Calculated properties

1. amorphous Ga-Zn oxide (Ga:Zn = 5:1), Ga atom (bonded to 4 O at 1.82 to 1.92 Å) (the highest in coupling of 3 such), defect-free, quenched sample 6: LAK on r2SCAN geometries (remark: such values missed their lab check; a learned potential made the glass) C_Q(⁷¹Ga) 14.8 MHz
2. indium gallium oxide (amorphous, 1 In per 1 Ga), Ga atom (bonded to 5 O; to 4 O without the defect; 3.53 Å from the defect) at an O vacancy (charge +2; the missing O was bonded to 1 In and 2 Ga; nearest metals In at 2.4 Å, Ga at 2.9 Å, In at 3.3 Å, Ga at 3.4 Å and Ga at 3.5 Å): r2SCAN (remark: such values missed their lab check; a learned potential made the glass; includes a lasting rearrangement of the glass) C_Q(⁷¹Ga) -17.9 MHz, ηQ 0.71
3. amorphous oxide with a metal composition of In:Ga:Zn = 1:4:1, Ga atom (bonded to 4 O; 2.52 Å from the defect) at interstitial H (charge -1; as a hydroxyl; nearest metals Ga at 2.5 Å, In at 2.7 Å, In at 2.8 Å, In at 3.2 Å and Ga at 3.2 Å): LAK on r2SCAN geometries (remark: such values missed their lab check; a learned potential made the glass; metals trap two of the electrons, and in HSE06 such forms are almost never as stable as charge +1) C_Q(⁷¹Ga) 11.4 MHz
4. gallium zinc oxide (amorphous, 1 Ga per 1 Zn), Ga atom (bonded to 4 O; 3.09 Å from the defect) at an O vacancy holding one H (charge +1; as H on metal; the missing O was bonded to 2 Ga and 1 Zn; nearest metals Zn at 1.9 Å, Ga at 2.0 Å, Ga at 3.1 Å, Zn at 3.3 Å and Zn at 3.5 Å): LAK on r2SCAN geometries (remark: such values missed their lab check; a learned potential made the glass) C_Q(⁷¹Ga) 16.6 MHz